| crystal | symmetry | system | method | result | expt. |
|---|---|---|---|---|---|
| ruthenium zinc silicide (Ru₃ZnSi₂) | P4/mmm, tetragonal | at 9 GPa | SOGGA11 | density of states within about 0.2 eV of the Fermi level 0.615 states/eV per atom | - |
| Ti2PSb | P63/mmc | +2% uniaxial strain along [11-20] | GGA-PBEsol | density of states within about 0.2 eV of the Fermi level 0.354 states/eV per atom; energy relative to the unstrained cell 2.768 meV/atom; uniaxial stress, positive in tension 2.850 GPa | - |
| CoPtCu5 | Cm | - | GGA-PBEsol | density of states within about 0.2 eV of the Fermi level 0.716 states/eV per atom; spin polarisation near the Fermi level -53.28 %; largest spin moment on one atom 1.581 μB | - |
| intermetallic Ni₃Cu₂Zn₃ | Immm, orthorhombic | - | LDA | density of states within about 0.2 eV of the Fermi level 0.378 states/eV per atom | - |
| titanium tantalum germanide (TiTaGe) | P4/nmm, tetragonal | - | LDA | density of states within about 0.2 eV of the Fermi level 0.613 states/eV per atom | - |
| intermetallic Pd₂CuSn | P4/mmm, tetragonal | - | optB88-vdW | density of states within about 0.2 eV of the Fermi level 0.434 states/eV per atom; mean Fermi velocity 6.322 10⁵ m/s; shear modulus (Hill average) 41.36 GPa; Young's modulus (Hill average) 113.0 GPa; elastic constant C11 178.4 GPa; elastic constant C12 114.9 GPa | - |
| CdCuZn2O4 | P2/m | at 12 GPa | SOGGA | density of states within about 0.2 eV of the Fermi level 0.456 states/eV per atom | - |
| intermetallic ZrRh₂Cu | I4/mmm, tetragonal | - | MS0 | density of states within about 0.2 eV of the Fermi level 0.859 states/eV per atom; mean Fermi velocity 3.182 10⁵ m/s | - |
| hafnium zirconium rhodium antimonide (Hf₃Zr₃RhSb₂) | P-62m, hexagonal | - | MS0 | density of states within about 0.2 eV of the Fermi level 0.679 states/eV per atom | - |
| intermetallic LaAu₂Li₂ | I4/mmm, tetragonal | - | TM | density of states within about 0.2 eV of the Fermi level 0.470 states/eV per atom | - |
| intermetallic PtNi₄Al₅ | P4/m, tetragonal | - | GGA-PBEsol | density of states within about 0.2 eV of the Fermi level 0.401 states/eV per atom | - |
| Ti₆P₂O | C2/m, monoclinic | - | LDA | density of states within about 0.2 eV of the Fermi level 0.664 states/eV per atom | - |
| intermetallic Ta₂Ru₃IrCo₂ | Pmm2, orthorhombic | - | r²SCAN | density of states within about 0.2 eV of the Fermi level 0.917 states/eV per atom | - |
| intermetallic MgZnPt₆ | Fm-3m, cubic | -0.8% biaxial strain in the (111) plane | r2SCAN+SOC | density of states within about 0.2 eV of the Fermi level 0.855 states/eV per atom; energy relative to the unstrained cell 2.374 meV/atom; mean in-plane stress, positive in tension -3.288 GPa | - |
| intermetallic IrGa | R-3m, rhombohedral | - | optB88-vdW | density of states within about 0.2 eV of the Fermi level 0.660 states/eV per atom; mean Fermi velocity 5.922 10⁵ m/s; energy relative to the Pnma structure 44.28 meV/atom | - |
| intermetallic Ti₂Au₃ | Cmcm, orthorhombic | - | HSE06 | density of states within about 0.2 eV of the Fermi level 0.330 states/eV per atom; spin polarisation near the Fermi level 5.28 %; largest spin moment on one atom 0.896 μB | - |
| FeSi | Pm-3m | -1.5% uniaxial strain along [001] | GGA-PBEsol | density of states within about 0.2 eV of the Fermi level 0.352 states/eV per atom; energy relative to the unstrained cell 3.122 meV/atom; uniaxial stress, positive in tension -6.505 GPa | - |
| Ga2SSe2 | P-3m1 | - | rev-vdW-DF2 | density of states within about 0.2 eV of the Fermi level 0.372 states/eV per atom | - |
| Heusler MnCo₂Si | - | -2.4% biaxial strain in the (001) plane | r²SCAN | density of states within about 0.2 eV of the Fermi level 0.272 states/eV per atom; mean Fermi velocity 5.766 10⁵ m/s; spin polarisation near the Fermi level 99.50 %; largest spin moment on one atom 3.118 μB; energy relative to the unstrained cell 14.38 meV/atom; mean in-plane stress, positive in tension -8.731 GPa | unstrained MnCo2Si (L21, Fm-3m): ordered moment = 3.6 μB (for Mn) |
| intermetallic Ta₂Zn | Fmmm, orthorhombic | - | OFR2 | density of states within about 0.2 eV of the Fermi level 0.757 states/eV per atom; mean Fermi velocity 4.427 10⁵ m/s | - |
| vanadium oxide (VO₂) | I4₁/amd, tetragonal | - | r²SCAN | density of states within about 0.2 eV of the Fermi level 0.406 states/eV per atom; spin polarisation near the Fermi level 100 %; largest spin moment on one atom 1.128 μB; energy relative to the fluorite structure -275.2 meV/atom | - |
| intermetallic Y₃Pd₂In₃ | P-62m, hexagonal | - | r2SCAN+D3(BJ) | density of states within about 0.2 eV of the Fermi level 0.530 states/eV per atom | - |
| intermetallic Ti₃Au₂In | P4/mmm, tetragonal | at 8 GPa | HSE06 | density of states within about 0.2 eV of the Fermi level 0.467 states/eV per atom; spin polarisation near the Fermi level 10.80 % | - |
| Au3TaTe4 | P-42m | -1% biaxial strain in the (001) plane | r²SCAN | density of states within about 0.2 eV of the Fermi level 0.084 states/eV per atom; energy relative to the unstrained cell 0.877 meV/atom; mean in-plane stress, positive in tension -0.485 GPa | - |
| 1T-MoS2 | P-3m1 | at 2 GPa | r2SCAN+D3(BJ) | density of states within about 0.2 eV of the Fermi level 0.387 states/eV per atom; mean Fermi velocity 4.146 10⁵ m/s | - |
| intermetallic AuGa | Pnma, orthorhombic | - | GGA-PBEsol | density of states within about 0.2 eV of the Fermi level 0.228 states/eV per atom | - |
| TaMnIrNi | Pmmm | - | r²SCAN | density of states within about 0.2 eV of the Fermi level 0.500 states/eV per atom; mean Fermi velocity 4.134 10⁵ m/s; spin polarisation near the Fermi level -74.68 %; largest spin moment on one atom 3.170 μB | - |
| intermetallic HfAuZn₄ | P6/mmm, hexagonal | - | r²SCAN | density of states within about 0.2 eV of the Fermi level 0.334 states/eV per atom | - |
| intermetallic Hf₈NiPd | P4/mmm, tetragonal | +1% uniaxial strain along [110] | r²SCAN | density of states within about 0.2 eV of the Fermi level 0.901 states/eV per atom; energy relative to the unstrained cell 0.699 meV/atom; uniaxial stress, positive in tension 1.076 GPa | - |
| intermetallic ReAu₃Cu | C2/c, monoclinic | -2% biaxial strain in the (100) plane | HSE12s | density of states within about 0.2 eV of the Fermi level 0.268 states/eV per atom; spin polarisation near the Fermi level 20.60 %; largest spin moment on one atom 2.331 μB | - |
| strontium lithium zinc arsenide (SrLiZnAs₂) | I-4m2, tetragonal | on the lattice of SrPdZnAs2 | MS-B86bl | density of states within about 0.2 eV of the Fermi level 0.386 states/eV per atom | - |
| C54 TiSi₂ | - | +2.25% shear strain between [100] and [001] | MS-B86bl | density of states within about 0.2 eV of the Fermi level 0.355 states/eV per atom; energy relative to the unstrained cell 2.423 meV/atom; shear stress 2.487 GPa | - |